Simulation summary

Co2Pt (Cmcm, no. 63), uniaxial [100] strain of -1.2% | DFT (PBEsol) | magnetization M: 1.28 μ_B/atom
TaW4 (I4/m, no. 87) | DFT (r2SCAN) | B_0: 295 GPa
Ag3Cu3Sn2 (R3m, no. 160) | PET-MAD-S 1.6 (machine-learned potential) | E_f: 0.10 eV per atom
ordered Ga0.5Al0.5P0.5Sb0.5 (Pmc21, no. 26), using the GaAlAsSb cell parameters | DFT (r2SCAN) | avg. NN distance r_NN: 2.493 Å | P-site bond length averaged over the 4 nearest neighbours: 2.452 Å
Fe7Co (I4/mmm, no. 139) | DFT (PBEsol) | B_0: 205 GPa
Ta2W3Mo4 (P-3m1, no. 164) | hybrid DFT (HSE06) | V/N: 16.0 A^3/atom
MnFeSi2 (P4/mmm, no. 123) | PBEsol+DMFT | largest persistent d-electron local moment in the paramagnet: 0.321 μ_B | largest instantaneous d-electron local moment: 1.787 μ_B | ratio of the quasiparticle effective mass to the band mass: 1.346
Ru2PdSi2 (P4/mbm, no. 127) | PET-OMat-S (machine-learned potential) | E_f: -0.49 eV per atom